Computed values

Q: What does PET-OMat-S (machine-learned potential) give for Li substituting for Cu in CuAu-ordered CuInS2 (P-4m2) (1 in 8)?
A: The substitution energy E_sub is -1.83 eV.

Task: estimate the DFT (LDA) result for a GaAl₂P₂Sb(100) slab (I4̄m2) (8.0 Å film).
Answer: CBM depth below vacuum 4.35 eV

Q: What does M08-SO give for a neutral missing Al atom in indium gallium aluminum phosphide (InGa₂AlP₄) (Pmm2) (32-atom cell) (remark: doubtful: the run may have ended in a false, metastable or unconverged electronic or spin state)?
A: The calculated widest band gap in the vicinity of the Fermi level is 1.494 eV, the calculated energy separation between the highest filled and lowest empty states is 0.000 eV, the net spin magnetisation per cell is 0.250 μ_B and the largest single-site spin moment (m_max) is 0.077 μ_B.

Q: What does DFT-HSE06 give for Ba2Se3 (P-1)?
A: The volume per atom is 34.1 Å^3/atom.